derived from our DFT code (r2SCAN+U) and from harmonic phonons (PBEsol) run on rhombohedral CuNiMn2O6 [R3] finished: ρc_v (PBEsol, harmonic, 298 K) = 3.25 MJ/(m³·K)
derived from our DFT code (r2SCAN+U) and from harmonic phonons (PBEsol) run on Ni3MnO6 [R3] finished: ρc_v (PBEsol, harmonic, 298 K) = 3.29 MJ/(m³·K)
derived from VASP (r2SCAN) and from harmonic phonons (PBEsol) run on tetragonal SrPrCrO4 [I4mm] finished: ρc_v (PBEsol, harmonic, 298 K) = 2.57 MJ/(m³·K)
derived from VASP (r2SCAN) and from harmonic phonons (PBEsol) run on AlB2-type lutetium diboride [P6/mmm] finished: ρc_v (PBEsol, harmonic, 298 K) = 2.58 MJ/(m³·K)
derived from VASP (r2SCAN) and from harmonic phonons (PBEsol) run on PrNiO3 [R-3c] finished: ρc_v (PBEsol, harmonic, 298 K) = 3.05 MJ/(m³·K)
derived from our DFT code (r2SCAN+U) and from harmonic phonons (PBEsol) run on rhombohedral LiMn2FeO6 [R3] finished: ρc_v (PBEsol, harmonic, 298 K) = 3.23 MJ/(m³·K)
derived from our DFT code (r2SCAN) and from harmonic phonons (PBEsol) run on orthorhombic LiCm2HO3 [Immm] finished: ρc_v (PBEsol, harmonic, 298 K) = 2.71 MJ/(m³·K)